First-principles data

tetragonal Al₂CuAgS₄ (I-42m), (100) slab, 8.0 Å film by r²SCAN+D3(BJ)-ATM => γ_surf 1.39 J m⁻²
tetragonal NiPdPt₆ (P4/mmm), Vac_Pt⁰ (next to 4 Ni and 8 Pt), 32-atom cell by DFT-r2SCAN (remark: doubtful: the cells may be in different spin or electronic states, so their differences needn't come from the stated change) => density of states N(E) averaged over approximately EF ± 0.4 eV 1.122 states/eV per atom, near-EF spin polarization -21.11 %, net spin magnetization integrated over the cell 9.181 μ_B, maximum local spin moment 1.122 μ_B
Mg4Y5Ag (P4/mmm), La substituting for Y (site 3 of 3), 1 in 20 by PET-OMat-S (machine-learned potential) => substitution energy 0.10 eV
cubic ordered Hf₀.₅Zr₀.₅V₂ (F-43m) by HSE03 => density of states N(E) averaged over approximately EF ± 0.4 eV 1.687 states/eV per atom
orthorhombic Pt₂Mo (Immm), (110) slab, 11.3 Å film by DFT-PBEsol => density of states N(E) averaged over approximately EF ± 0.2 eV 0.803 states/eV per atom
TiCoCuAl (F-43m), Ni substituting for Cu, 1 in 8 by DFT-PBEsol => substitution energy -0.73 eV
ScHfZr6 (Amm2), neutral Hf vacancy, 32-atom cell, from the pure elements by DFT-r2SCAN => E_f 2.63 eV
cubic CuNi₄Ta (F-43m), Pd_Ni, 1 in 16 by DFT-HSE06 => density of states N(E) averaged over approximately EF ± 0.4 eV 0.478 states/eV per atom
Pt3In7 (Im-3m), Cu substituting for In (4-fold site), 1 in 28 by DFT-r2SCAN (remark: doubtful) => substitution energy 1.38 eV
Na2CdTiO4 (I-4) by DFT-r2SCAN => CBM effective mass 0.65 m₀
orthorhombic Al₄GaAsSb₄ (Imm2) by DFT-HSE06 => calculated energy gap 1.30 eV
monoclinic IrSbP (P2₁/c), (001) slab, 5.8 Å film by DFT-r2SCAN => WF 4.76 eV